Simulation summary

crystal & case & theory & remark & E_B(C 1s) − E_B(C 1s of C bonded to 2 F in gas-phase CF₂) [eV] \\
\hline
amorphous InGaZnO4 with 6.9 OH per nm² & C atom (bonded to 2 F, and to O and Ga of the surface) of intact adsorbed CF2, coverage 0.86 per nm² & PBEsol ΔSCF on r2SCAN+rVV10 geometries & not checked against measurements; one small patch, and a learned potential made the glass; the surface is metastable, as it has a lower form; a bond of the surface opens & -3.94 \\